tetragonal Ti3Cu4 (space group I4/mmm)
functional: MACE-MPA-0 (machine-learned potential)
remark: without LO-TO splitting
highest-frequency Γ mode without LO–TO splitting: 285 cm⁻¹

tetragonal ordered Cs0.5Na0.5MgSb0.25As0.75 (space group I4mm)
functional: DFT (PBEsol)
mean atomic volume: 30 Å3/atom

cubic Nb3VFe4Sb4 (space group P-43m)
functional: DFT (PBEsol)
electron effective mass: 0.40 mₑ

tetragonal AuInTe2 (space group I-42m)
functional: PET-MAD-S 1.6+D3(BJ) (machine-learned potential)
C44: 6.76 GPa
Poisson's ratio (Voigt–Reuss–Hill average): 0.302